Simulation summary

Calculations on Au incorporated on the Co sublattice (Au_Co) (site 1 of 4) in Ni₅Co₄Fe₃ (Pmm2) (12.5% Au doping) with DFT (PBEsol) yield a density of states within about 0.4 eV of the Fermi energy of 0.864 states/eV per atom, a spin polarization P close to the Fermi level of -49.33 %, a total spin moment per cell of 33.52 μB and a maximum local spin moment of 2.809 μB.
Calculations on Al₂Ga₄N₄SbP (Cm) with DFT (r2SCAN) (remark: doubtful) yield a density of states within about 0.4 eV of the Fermi energy of 0.106 states/eV per atom.
Calculations on Mo₂ZrWSe₈ (Pmm2) with DFT (PBE) yield a density of states within about 0.4 eV of the Fermi energy of 0.339 states/eV per atom.
With PBE+D3(BJ), we obtain for Ga incorporated on the Ge sublattice (Ga_Ge) (next to 4 Ge) in ordered Sn₀.₂Ge₀.₄Si₀.₄ (R3m) (25% Ga doping) a density of states within about 0.4 eV of the Fermi energy of 0.193 states/eV per atom.
Calculations on a neutral Ge-site vacancy (V_Ge) in full-Heusler Pd₂LiGe (32 atoms/cell) with r²SCAN+D3(BJ) (remark: doubtful: the average over energy may be far from the value at the Fermi level itself, and can even change the other way) yield a density of states within about 0.4 eV of the Fermi energy of 0.434 states/eV per atom.
With optB88-vdW, we obtain for Pt incorporated on the Pd sublattice (Pt_Pd) (next to 3 Li, 1 Na and 8 Pd) in ordered Na₀.₅Li₀.₅Pd₃ (C2/m) (biaxial ε_∥ = +2% on (001) ≡ {101}_tet, 8.33% Pt) a density of states within about 0.4 eV of the Fermi energy of 0.955 states/eV per atom.
With DFT (PBEsol), we obtain for In₃Ag (P6₃/mmc) a density of states within about 0.4 eV of the Fermi energy of 0.414 states/eV per atom.
Calculations on B incorporated on the C sublattice (B_C) (site 2 of 2) in Pb₃C₂Ge (P3m1) (25% B doping) with DFT (PBE) yield a density of states within about 0.4 eV of the Fermi energy of 0.259 states/eV per atom.
With revTPSS, we obtain for neutral interstitial C (Cᵢ) in bcc wolfram (32 atoms/cell) a density of states within about 0.4 eV of the Fermi energy of 0.498 states/eV per atom.
Calculations on TiNbBa₂O₆ (P4/mmm) with rSCAN yield a density of states within about 0.4 eV of the Fermi energy of 0.204 states/eV per atom.
With DFT (PBEsol), we obtain for In5AlN2Sb4 (Pm) a density of states within about 0.4 eV of the Fermi energy of 0.185 states/eV per atom.
Calculations on CrRb₂F₆ (Fm-3m) with DFT (PBE) (remark: doubtful) yield a density of states within about 0.4 eV of the Fermi energy of 0.425 states/eV per atom and a spin polarization P close to the Fermi level of 100 %.
Calculations on Zr incorporated on the Hf sublattice (Zr_Hf) in FeB-type hafnium monosilicide (1 of 16 replaced) with DFT (r2SCAN) yield a density of states within about 0.4 eV of the Fermi energy of 0.256 states/eV per atom.
With PW91, we obtain for Ti3TaSi4 (Pmmm) a density of states within about 0.4 eV of the Fermi energy of 0.582 states/eV per atom.
Calculations on a (100)-oriented PdIrSi₂ surface (Pmn2₁) (slab thickness = 3.5 Å) with DFT (PBEsol) yield a density of states within about 0.4 eV of the Fermi energy of 0.596 states/eV per atom.
Calculations on In₃Au₃Zr₂ (P-4m2) with DFT (r2SCAN) yield a density of states within about 0.4 eV of the Fermi energy of 0.595 states/eV per atom.